[HSE06+D3] La4H8BrCl3 (Pm): mean distance from Br to its 7 nearest neighbours = 3.110 Å, mean distance from Cl to its 7 nearest neighbours = 2.977 Å